{"compound": "lutetium bismuth oxide (LuBiO4)", "space_group": "C2/c, monoclinic", "system": "neutral Vac_{Lu} defect, calculated in a cell of 24 atoms", "method": "revTPSS", "calculated E_gap (HOMO-LUMO) [eV]": 0.129}
{"compound": "intermetallic Sr3Ag2", "space_group": "R-3, rhombohedral", "system": "neutral Vac_{Ag} defect, 30-atom supercell, Ag-rich conditions", "method": "vdW-DF-C09", "remark": "doubtful: it includes the strain energy of another functional's geometry", "formation energy E_f [eV]": 1.03}
{"compound": "intermetallic MnCrGa", "space_group": "Fmm2, orthorhombic", "method": "RPA@r2SCAN", "enthalpy of mixing ΔH_mix from the I4/mmm end members Mn2Ga and Cr2Ga [meV per atom]": -17.75}
{"compound": "intermetallic YNi2Al3", "space_group": "P6/mmm, hexagonal", "system": "neutral Vac_{Al} defect (site 1 of 2), calculated in a cell of 36 atoms", "method": "r2SCAN", "average DOS within approximately ±0.4 eV of the Fermi level [states/eV per atom]": 0.472}
{"compound": "barium nickel ruthenium germanide (BaNiRuGe2)", "space_group": "I-4m2, tetragonal", "system": "Mn_{Ru} defect, substituted fraction x = 1/5", "method": "MACE-MPA-0 (machine-learned potential)", "substitutional energy [eV]": 0.72}
{"compound": "rock-salt zirconium nitride", "system": "Pt_{Zr} defect, substituted fraction x = 1/27", "method": "r2SCAN+D3(BJ)-ATM", "average DOS within approximately ±0.4 eV of the Fermi level [states/eV per atom]": 0.279}
{"compound": "ScCuIn", "space_group": "P63/mmc", "system": "Nb substituting for Sc, 1 in 12", "method": "r2SCAN+SOC", "remark": "doubtful: it includes the strain energy of another functional's geometry", "substitutional energy [eV]": 1.24}
{"compound": "cobalt gold silicide (Co2AuSi4)", "space_group": "R-3m, rhombohedral", "system": "Ag_{Au} defect, substituted fraction x = 1/4", "method": "r2SCAN+SOC", "substitutional energy [eV]": 0.61}
{"compound": "Ga6AlN3P4", "space_group": "R3m, rhombohedral", "system": "neutral Vac_{P} defect (site 1 of 4), 42-atom cell, μ_i = μ_i(pure element)", "method": "LDA", "remark": "doubtful: it includes the strain energy of another functional's geometry", "formation energy E_f [eV]": 2.38}
{"compound": "TaMoSi2C4", "space_group": "P3m1, trigonal", "system": "Sb_{Ta} defect, substituted fraction x = 1/4", "method": "PBEsol", "lattice parameter a [Å]": 3.142, "unit-cell edge length c [Å]": 11.03, "mean dopant-site bond length (CN = 4) [Å]": 2.098, "per-atom volume change ΔV/V_0 [%]": 0.686}
{"compound": "orthorhombic silver indium selenide (010)", "system": "12.8 Å thick", "method": "TASK", "VBM depth below vacuum [eV]": 5.71}
{"compound": "intermetallic Rh2Pt", "space_group": "P-3m1, trigonal", "system": "neutral Pt_{Rh} defect, 27-atom supercell, Pt-rich conditions", "method": "PET-MAD-S 1.6 (machine-learned potential)", "formation energy E_f [eV]": -0.19}